formula; space group; method; remark; result
Ba2CrNbS6; C2/m; r2SCAN shifted to the HSE06 gap; -; "refractive index at 589 nm (at 14° from a) 3.96; refractive index at 589 nm (along b) 4.03; refractive index at 589 nm (at 37° from c) 4.52"
Sb2XeF14; P-1, no. 2; r2SCAN+SOC; -; "valence spin splitting 0.00 meV; valence spin splitting coefficient α 0.00 eV Å; conduction spin splitting 0.00 meV; conduction spin splitting coefficient α 0.00 eV Å"
BaGaF5; C2/c, no. 15; r2SCAN shifted to the HSE06 gap; -; "onset of direct absorption at 1 per μm 8.71 eV; calculated onset above band gap 0.39 eV; onset of direct absorption at 10 per μm 9.30 eV; direct absorption at 589 nm 0.00 per μm; efficiency of an ideal solar cell 0.5 μm thick by direct absorption 0.0 %"
Y2ScAg6; C2/m, no. 12; r2SCAN; -; "electrons per atom (filled shells, Y 4d) 2.3; band centre from the Fermi level (filled shells, Y 4d) -2.12 eV; electrons per atom (filled shells, Sc 3d) 1.8; band centre from the Fermi level (filled shells, Sc 3d) -1.86 eV; electrons per atom (filled shells, Ag 4d) 9.8; band centre from the Fermi level (filled shells, Ag 4d) -5.17 eV"
La2MnPt4Ga3; P-4m2; r2SCAN; -; "field gradient Vzz (La) -4.79 ×10²¹ V/m²; field gradient's asymmetry (La) 0.87; quadrupole coupling size (La) 23.9 MHz; highest NQR line (La) 4.70 MHz; field gradient Vzz (Mn) 1.22 ×10²¹ V/m²; field gradient's asymmetry (Mn) 0.00"
Rb3Y3NpO8; R-3m; r2SCAN shifted to the HSE06 gap; -; "refractive index at long wavelengths 1.78; electronic permittivity 3.16; refractive index at 589 nm 1.80; birefringence at long wavelengths 0.092; birefringence at 589 nm 0.099; Abbe number 39"
C15 LaNi2; Fd-3m, no. 227; r2SCAN; metallic, and in good metals electrons carry most of the heat; "electronic thermal conductivity by Wiedemann Franz at 300 K 22 W/(m K); bulk over shear modulus 3.64; longitudinal sound speed 4.15 km/s; transverse sound speed 1.86 km/s; mean sound speed 2.10 km/s; Debye temperature 247 K; minimum lattice thermal conductivity 0.68 W/(m K)"
Ca2PdAuP2; P-6m2, no. 187; r2SCAN; -; "nearest neighbours (Au–P) 2.40 Å; nearest neighbours (Pd–P) 2.40 Å; nearest neighbours (Ca–P) 3.10 Å"
LaScPt2Ga; I-4m2, no. 119; r2SCAN; -; "permittivity at 633 nm (ε1) -2.0; permittivity at 633 nm (ε2) 14"
Ca2AuSn; P4/mmm, no. 123; r2SCAN; -; calculated band gap 0.00 eV
TiV2Fe; Immm, no. 71; r2SCAN; -; "elastic constant (C44) 114 GPa; elastic constant (C55) 65.9 GPa; elastic constant (C66) 70.6 GPa"
La2Ni5Cu12; R-3m, no. 166; r2SCAN; -; "plasma frequency 3.02 eV; rms Fermi velocity 3.29 ×10⁵ m/s; resistivity times mean free path 19.7 ×10⁻¹⁶ Ω m²; lowest plasma frequency 2.90 eV; highest plasma frequency 3.25 eV; resistivity times mean free path along best axis 17.2 ×10⁻¹⁶ Ω m²"
CaSe2; I4/mcm, no. 140; r2SCAN; -; "gap slope with pressure -10.5 meV/GPa; calculated gap slope with log volume 0.52 eV; calculated least direct gap slope with log volume -0.65 eV; hydrostatic bulk modulus 49.9 GPa"
C16H8I2N2O2; P2_1/c, no. 14; r2SCAN+rVV10 shifted to the HSE06 gap; -; "refractive index at 589 nm (at 33° from a) 0.00; refractive index at 589 nm (along b) 1.86; refractive index at 589 nm (at 40° from c) 2.05"
Nd3NbO7; Pnma, no. 62; r2SCAN; -; "elastic constant (C44) 66.0 GPa; elastic constant (C55) 63.5 GPa; elastic constant (C66) 101 GPa"
Ca2SBr2; R-3m, no. 166; r2SCAN+rVV10; -; calculated least direct gap 4.58 eV